Computed values

Cu in Fm-3m, no. 225, substitutional-interstitial Co-N pair (Co on the Cu site), cell with 108 lattice sites, defect–defect distance 3.12 Å, 3 bridging host atoms, N 6-fold coordinated to Cu by r²SCAN -> change in relaxation volume upon pair formation -0.2 Å³, largest displacement among the host lattice atoms 0.13 Å, Co Bader charge 0.21 e, d_min(Co-Cu) 2.51 Å, off-center displacement of Co 0.03 Å, N Bader charge -1.20 e
Mo in Im-3m, no. 229, substitutional Al-Cl pair (both on Mo sites), 108-site supercell, pair separation 2.85 Å, lattice-site separation 3.15 Å, 4 common host neighbors by r²SCAN -> change in relaxation volume upon pair formation 0.1 Å³, largest displacement among the host lattice atoms 0.05 Å, Al Bader charge 1.02 e, d_min(Al-Mo) 2.70 Å, off-center displacement of Al 0.14 Å, Cl Bader charge -0.82 e
Co in Fm-3m, F-O pair (F off-centre on a vacant Co site and interstitial O), 108-site supercell, 2.43 Å apart, sharing no host neighbours, F beside 4 Co, O beside 5 Co by r²SCAN -> change in relaxation volume upon pair formation -1.8 Å³, largest displacement among the host lattice atoms 0.15 Å, F Bader charge -0.74 e, d_min(F-Co) 2.06 Å, off-center displacement of F 0.82 Å, O Bader charge -1.09 e